Calculated properties

PET-OMAD-S (machine-learned potential) run on ZnV2Ga4 [I4/mmm] (remark: without LO-TO splitting) finished: highest zone-center phonon = 301 cm⁻¹
HSE12s run on RuRhGa2 [P4/mmm] finished: calculated band gap = 0.00 eV
PBEsol run on CaNbNO₂ [#99] finished: formation energy = -2.33 eV per atom
PET-OMAD-S (machine-learned potential) run on ordered Sn₀.₅Ge₀.₂₅Si₀.₂₅ [#156], biaxially strained by +1.5% in the (112̄0) plane finished: energy relative to the unstrained cell = 3.351 meV/atom, mean in-plane stress, positive in tension = 1.311 GPa